{"formula": "3C-SiC", "sg": "F-43m", "case": "Sr on Si's site, charge +2, 2 unpaired electrons, no free-carrier scattering, 1e20 defects/cm³", "xc": "HSE06 (partly with r2SCAN force constants) + T-matrix and Boltzmann transport", "remark": "the same calculation in r2SCAN missed its lab check on dopants that give free carriers; the defect's scattering is probably a little low; leaves out scattering by the defect's spin or reorientation; may not be converged in the phonon mesh; from a small supercell, whose images affect the defect strongly", "lattice thermal conductivity at 300 K (free paths limited by boundaries to 20 nm) [W/(m K)]": 29.5, "lattice thermal conductivity at 300 K (free paths limited by boundaries to 100 nm) [W/(m K)]": 62.9, "lattice thermal conductivity at 300 K (free paths limited by boundaries to 1000 nm) [W/(m K)]": 98.0}